| formula | space group | case | method | remark | hole mass (harmonic mean over directions) [m_e] |
|---|---|---|---|---|---|
| C26H34N4 | P-1 | pressurized to 3 GPa | r2SCAN+D3(BJ) | doubtful: the cell isn't fully relaxed | 1.125 |